Calculated properties

CdZn2SeTe2 (P2, No. 3), +2.4% strain along [010], no Poisson relaxation by DFT (r2SCAN) => E(ε) − E(0) 4.335 meV/atom, uniaxial stress σ (positive in tension) 2.212 GPa
NiB (Cmcm), +3% shear strain between [010] and [100] by SCAN => electronic density of states near the Fermi level (within about 0.2 eV) 0.273 states/eV per atom, ⟨vF⟩ 4.822 10⁵ m/s
Sr2Cr3As2O2 (I-4m2, No. 119), (001)-plane biaxial strain: -3% by DFT (r2SCAN) => wavenumber of the lowest-lying optical phonon at the Brillouin zone centre (negative if imaginary) 28.42 1/cm
AgCu3Al2 (P3m1) by DFT-PBEsol => computed bandgap energy 0.00 eV
ZrIr2In (Fm-3m, No. 225) by PET-OMAD-S (machine-learned potential) => formation energy per atom -0.54 eV/atom
ordered PbSe0.5Te0.5 (Pmm2, No. 25), under uniaxial strain of +2.4% in the [010] direction by hybrid DFT (HSE06) (remark: without LO-TO splitting) => highest-frequency Γ mode without LO–TO splitting 94 1/cm
GeBr4 (I-42m, No. 121), at the lattice parameters of SiBr4 by DFT (LDA) => computed lowest direct bandgap 2.992 eV
TeCl (C2/m, No. 12) by PET-MAD-S 1.6+D3(BJ) (machine-learned potential) => formation energy per atom -0.49 eV/atom
Al2Ga2GeO8 (C2/m, No. 12) by SevenNet-l3i5 (machine-learned potential) => polycrystalline transverse sound velocity 4.099 km s⁻¹, θD^el 614.1 K
MgCu2SiS4 (I-42m) by DFT-PBEsol => orientationally averaged refractive index in the long-wavelength limit 2.635
Ti2ZrC3 (Immm, No. 71) by DFT (LDA) => formation energy per atom -0.85 eV/atom
Ta2Al3Sn (Fmmm, No. 69) by DFT (r2SCAN) => mean atomic volume 21.7 Å³/atom
RuPtGeSi (Pmc21, No. 26) by PBEsol+DMFT => largest paramagnetic-state d-shell local moment at long times 0.000 Bohr magnetons, max. d-shell μ_inst 1.419 Bohr magnetons, quasi-particle mass in units of the bare band mass 1.056
AuAg2Sn2Sb (R-3m, No. 166) by r2SCAN+SOC => electronic density of states near the Fermi level (within about 0.2 eV) 0.487 states/eV per atom
SrHOBr (P63mc, No. 186) by vdW-DF2 => compression modulus 35 GPa
HfRuAl2 (I-4m2, No. 119) by PBEsol+DMFT => computed bandgap energy 0.00 eV
Mo3SnS7Te (P3m1, No. 156), under uniaxial strain of -0.5% in the [1-100] direction by HISS+SOC => electronic density of states near the Fermi level (within about 0.4 eV) 0.052 states/eV per atom
Heusler MnCo2Sn, +2.25% shear deformation between [110] and [001] by DFT-PBEsol => wavenumber of the lowest-lying optical phonon at the Brillouin zone centre (negative if imaginary) 203.0 1/cm
Mg3SnSe4 (P4/mmm, No. 123), at the lattice parameters of Mg3SnS4 by r2SCAN+SOC => electronic density of states near the Fermi level (within about 0.2 eV) 0.021 states/eV per atom
CoFePt2 (I-4m2) by PET-OMat-S (machine-learned potential) (remark: not the ground state) => wavenumber of the lowest-lying optical phonon at the Brillouin zone centre (negative if imaginary) 124.1 1/cm
Rb2ZnGeSe4 (I-42m, No. 121) by BEEF-vdW => me* 0.63 m_0
HfMoSi2C4 (P3m1, No. 156), (0001)-plane biaxial strain: -2% by HSE03 => E(ε) − E(0) 13.60 meV/atom, mean biaxial stress (tension positive) -8.977 GPa
Au3AsTe4 (I-42m, No. 121), (001)-plane biaxial strain: +0.75% by r2SCAN+D4 => mean atomic volume 30.4 Å³/atom
Al5P2AsSb2 (R3m, No. 160) by DFT-PBEsol => mean atomic volume 24.2 Å³/atom